Calculated properties

crystal; space group; system; theory; remark; result
GaIn2O6Sc; R3; -2.4% axial strain along [11-20] at fixed cross-section; MACE-MPA-0+D3(BJ) (machine-learned potential); -; "energy relative to the unstrained cell 6.270 meV/atom; uniaxial stress, positive in tension -7.180 GPa"
Al5Rh2Ru3; P4/mmm; -2% equibiaxial strain in (100); DFT (PBEsol); -; "energy relative to the unstrained cell 12.53 meV/atom; mean in-plane stress, positive in tension -7.773 GPa"
CGe3Si3Sn; Cm; +1.5% equibiaxial strain in (100); PET-OMat-S (machine-learned potential); -; "energy relative to the unstrained cell 5.140 meV/atom; mean in-plane stress, positive in tension 2.645 GPa"
BiS2Tl; R-3m; -3.6% strain applied along the [11-20] axis; DFT-LDA; -; "energy relative to the unstrained cell 6.187 meV/atom; uniaxial stress, positive in tension -2.163 GPa"
zinc-blende SiSn; -; (111) in-plane biaxial strain of -4.5%, no out-of-plane cell relaxation; DFT (PBEsol); -; "energy relative to the unstrained cell 59.23 meV/atom; mean in-plane stress, positive in tension -8.606 GPa"
BaO6SrTi2; Pmm2; +0.8% strain applied along the [001] axis; rigid-ion Morse (force field); doubtful; "energy relative to the unstrained cell 0.580 meV/atom; uniaxial stress, positive in tension 1.880 GPa"
Ag3Cl4Li; P-43m; (001) in-plane biaxial strain of -3%, no out-of-plane cell relaxation; CHGNet 0.3.0 (machine-learned potential); -; "energy relative to the unstrained cell 6.357 meV/atom; mean in-plane stress, positive in tension -1.494 GPa"
VSe2; -; sheet, +0.5% biaxial strain in its plane; DFT (PBE); not the ground state; "energy relative to the unstrained cell 0.301 meV/atom; mean in-plane stress, positive in tension 0.376 N/m"
Nb2Mo2Se5S; Pm; +2.4% biaxial strain in the (001) plane, other dimensions held; PET-OMAD-S (machine-learned potential); -; "energy relative to the unstrained cell 11.87 meV/atom; mean in-plane stress, positive in tension 4.035 GPa"
SeTeZr; -; 2D sheet, both in-plane lattice constants changed by +1.5%; SevenNet-0 (machine-learned potential); -; "energy relative to the unstrained cell 2.440 meV/atom; mean in-plane stress, positive in tension 0.573 N/m"
AsGa2InN2; P3m1; -3% equibiaxial strain in (11-20); PET-MAD-S 1.6 (machine-learned potential); -; "energy relative to the unstrained cell 21.26 meV/atom; mean in-plane stress, positive in tension -7.259 GPa"
AlIn2Sb3; I-4m2; (001) in-plane biaxial strain of +1%, no out-of-plane cell relaxation; DFT (PBEsol); -; "energy relative to the unstrained cell 2.047 meV/atom; mean in-plane stress, positive in tension 0.987 GPa"
Al3Ga2PSb4; R3m; +2% equibiaxial strain in (0001); PET-OMat-S (machine-learned potential); -; "energy relative to the unstrained cell 7.521 meV/atom; mean in-plane stress, positive in tension 2.100 GPa"
SrHfO3; Imma; -1% uniaxial strain along [100]; AM05; -; "energy relative to the unstrained cell 1.051 meV/atom; uniaxial stress, positive in tension -2.496 GPa"
CdIn5Li6; P3m1; -2.4% equibiaxial strain in (0001); DFT (PBEsol); -; "energy relative to the unstrained cell 9.212 meV/atom; mean in-plane stress, positive in tension -3.114 GPa"
AlAsO4; I-4; (001) in-plane biaxial strain of +1.6%, no out-of-plane cell relaxation; MACE-MPA-0+D3(BJ) (machine-learned potential); -; "energy relative to the unstrained cell 1.121 meV/atom; mean in-plane stress, positive in tension 0.672 GPa"
Fe5Ni3; C222; +2% biaxial strain in the (001) plane; EAM (force field); doubtful: it relaxed to a cell whose proportions differ from the given one's by over 8%; "energy relative to the unstrained cell 14.12 meV/atom; mean in-plane stress, positive in tension 9.507 GPa"
MgO5Sn2; Cmcm; +2% axial strain along [010] at fixed cross-section; DFT (PBEsol); -; "energy relative to the unstrained cell 3.957 meV/atom; uniaxial stress, positive in tension 5.075 GPa"
BaO6PbSn2; Amm2; +1% equibiaxial strain in (001); DFT (PBEsol); -; "energy relative to the unstrained cell 2.455 meV/atom; mean in-plane stress, positive in tension 2.826 GPa"
Sn2GeSi3N8; Pm; +2.4% uniaxial strain along [001]; SevenNet-0 (machine-learned potential); -; "energy relative to the unstrained cell 3.366 meV/atom; uniaxial stress, positive in tension 3.677 GPa"
FeCo2Pt; Pmm2; +0.8% uniaxial strain along [010]; PET-OMat-S (machine-learned potential); -; "energy relative to the unstrained cell 0.651 meV/atom; uniaxial stress, positive in tension 2.104 GPa"
Mn2Ti Laves phase; -; -2.25% equibiaxial strain in (0001); r2SCAN meta-GGA; doubtful; energy relative to the unstrained cell 14.75 meV/atom
AgCdO4P; Cmcm; -1% equibiaxial strain in (001); DFT (PBE); -; "energy relative to the unstrained cell 1.211 meV/atom; mean in-plane stress, positive in tension -1.470 GPa"
Cl2KRb; P4/mmm; +1% strain applied along the [100] axis; PW91; -; "energy relative to the unstrained cell 0.192 meV/atom; uniaxial stress, positive in tension 0.172 GPa"